Simulation summary

optB88-vdW//rev-vdW-DF2 predicts that an adlayer of Cp on Mo(321) (cell cross-section 1.11 nm^2) (remark: not checked against measurements; a forced packing, past saturation) has an integral formation energy per adsorbate at 4.5 nm⁻², CH₄(g)/H₂(g) references of 4.51 eV and an integral formation energy per adsorbate at 5.4 nm⁻², CH₄(g)/H₂(g) references of 5.03 eV. HISS gives a near-interface H_i at the GaAs(001)/pseudomorphic Al₀.₂₅Ga₀.₇₅As interface (5.6 Å into the Al0.25Ga0.75As from interface 1, bonded to 1 As + 1 Ga at charge +1, bonded to 1 Al at charge -1, Fermi level at the VBM of GaAs, against H2 molecules) (remark: one site in one model; not checked against measurements) a formation energy of the defect with charge q = +1 of 0.67 eV, a formation energy of the defect with charge q = 0 of 2.04 eV and a formation energy of the defect with charge q = -1 of 2.46 eV. ωB97M-V//ωB97X-D3(BJ) gives the gas-phase dissociation MoPhCl5⁺ (rearranged) → MoCl5⁺ + Ph (remark: not checked against measurements) a fragmentation energy at 0 K of 3.85 eV. DFT-LDA predicts that HfO₂:Lu,Nb (6.25 and 6.25 cat%, respectively) in the monoclinic P21/c phase (σ = 0, single SQS configuration, Hf₂₈Lu₂Nb₂O₆₄) (remark: not checked against measurements) has a theoretical band gap (counting any defect levels) of 3.1 eV. r2SCAN meta-GGA gives the N–N complex (Nᵢ–Nᵢ) in wurtzite GaN (charge 0, atom: Ga with 5 N at 1.98 to 2.04 Å, 2.0 Å from the defect) a ground-state partial charge on gallium from Bader analysis of 1.68 e and a Δq_Bader(Ga) relative to the pristine bulk of 0.07 e. r2SCAN with semicore states predicts that a Ga atom (bonded to 4 O at 1.82 to 1.91 Å) in amorphous oxide of Ga and Zn in the atomic ratio 2:1 (defect-free, melt-quenched sample 2) (remark: such values missed their lab check; a learned potential made the glass) has a ⁷¹Ga quadrupole coupling constant (C_Q) of 24.6 MHz. rev-vdW-DF2//r2SCAN+rVV10 predicts that acetylacetone (enol) adsorbed on amorphous SiO2 with 2.1 OSiMe3 and 2.1 OH per nm² (molecular adsorption, coverage 0.69 nm⁻²) (remark: not checked against measurements; one small patch, and a learned potential made the glass; the surface is metastable, as it has a lower form; at best metastable, as a reacted form is lower in r2SCAN+rVV10) has an E_ads (negative for stable adsorption) of -0.66 eV. B2GP-PLYP-D3(BJ)//ωB97X-D3(BJ) predicts that gaseous TeHBr (name: bromohydridotellurium) (remark: not checked against measurements) has a vertical IE of 8.71 eV, an IE_ad of 8.69 eV, an EA (vertical) of 0.77 eV, an adiabatic electron affinity EA_ad of 1.82 eV and an anion VDE of 2.63 eV.